Ca5Ga2Sb6 (Pbam, orthorhombic) was studied in r2SCAN+rVV10, where its LTC in the direction of easiest heat flow at 300 K from the phonon Boltzmann equation at the r2SCAN level equals 2.52 W/mK.
The (001) surface of SrMgIn2 (Cmcm) was studied in r2SCAN+rVV10, where its workfunction equals 3.1 eV.
AsTeSe2 (P1) was studied in HSEsol, where its calculated Eg equals 1.4 eV.
Within r²SCAN, the (011) surface of La2NiRhO6 (P21/c) is found to have an E_surf of 1.3 J/m².